| formula | space group | case | functional | result | measured |
|---|---|---|---|---|---|
| Mo4GaSe8(001) surface | F-43m | 5.1 Å slab | SevenNet-l3i5 (machine-learned potential) | γ_surf 0.2 J/m² | - |
| elemental iron (Fe) | Fm-3m | neutral point defect Vac_Fe, 27 atoms per supercell, pure elements as reference | MACE-MPA-0 (machine-learned potential) | formation energy 1.7 eV | Fe (bcc, Im-3m): vacancy formation energy 1.54 eV (paramagnetic) |